DFT results

According to r2SCAN+rVV10, ordered W₀.₂₅Mo₀.₇₅Te₀.₅S₁.₅ (P6̄m2, #187) (at 600 K) has a v_median of heat carriers along the axis of smallest κ of 1.5 km s⁻¹ and a median relaxation time of heat-carrying phonons along the lowest-κ direction of 87 ps.

According to r2SCAN, Ge₄O₉Sr (P321, #150) (at 300 K) has a v_median of heat carriers along the axis of smallest κ of 1.2 km s⁻¹ and a median relaxation time of heat-carrying phonons along the lowest-κ direction of 3.5 ps.

According to r2SCAN, As₂O₆Pb (P3̄1m, #162) (at 300 K) has a median speed of heat-carrying phonons along the highest-κ direction of 2.5 km s⁻¹ and a median phonon lifetime (heat-carrying modes, κ_max direction) of 3.0 ps.

At the r2SCAN+U+rVV10 level, molybdenum(III) iodide (P6₃/mcm, #193) (at 600 K) shows a median speed of heat-carrying phonons along the highest-κ direction of 2.0 km s⁻¹ and a median phonon lifetime (heat-carrying modes, κ_max direction) of 5.1 ps.

At the r2SCAN+U level, silver cobaltite (P6₃/mmc, #194) (at 600 K) shows a v_median of heat carriers along the axis of smallest κ of 4.3 km s⁻¹ and a median relaxation time of heat-carrying phonons along the lowest-κ direction of 19 ps.

At the r2SCAN+rVV10 level, PSbSr₂Zn (P2₁/m, #11) (at 600 K) shows a v_median of heat carriers along the axis of smallest κ of 1.3 km s⁻¹ and a median relaxation time of heat-carrying phonons along the lowest-κ direction of 6.0 ps.

According to r2SCAN+rVV10, samarium tribromide (Cmcm, #63) (at 600 K) has a v_median of heat carriers along the axis of smallest κ of 1.0 km s⁻¹ and a median relaxation time of heat-carrying phonons along the lowest-κ direction of 13 ps.

At the r2SCAN level, BaCu(SeO3)2 (C2/c) (at 300 K) shows a median speed of heat-carrying phonons along the highest-κ direction of 1.6 km s⁻¹ and a median phonon lifetime (heat-carrying modes, κ_max direction) of 1.4 ps.